DFT results

formula  case  functional  remark  result
single C atom inserted into amorphous Ta₇₅Si₂₅  in one cell, at the most stable site, with nearby atoms Ta 2.15, Ta 2.16, Ta 2.17, Ta 2.18, Ta 2.28, Ta 2.36 Å away  r²SCAN  a most stable site has a host atom moved to another place, and a lower one may have been missed; a learned potential made the glass  frequency of the lowest of three localized C vibrations with the host held fixed 475 1/cm; partial-Hessian vibrational frequency (only the C atom displaced, middle of three modes) 636 1/cm; highest of the three C vibrational frequencies with host atoms fixed 669 1/cm
adsorbed C atom on the Ti(0001) surface  1.9 C atoms/nm², most stable site  rev-vdW-DF2  magnetic, but relaxed without spin  frequency ν of the softest of the three localized C modes with the host held fixed 343 1/cm; intermediate frequency among the three frozen-host vibrational modes of the carbon atom 484 1/cm; highest of the three vibrational frequencies of C (host atoms fixed) 624 1/cm
the transition state for diffusion of C into the Ni/Si-terminated NiSi(010) surface  axes b < a < c, 1.7 C atoms/nm², between its most stable site on the surface and that up to 2.15 Å deep  rev-vdW-DF2  the saddle leads to a state with a displaced host atom  lower transverse-mode frequency of carbon in the rigid-lattice approximation 389 1/cm; higher of the two C vibrational frequencies perpendicular to the path (host atoms fixed) 693 1/cm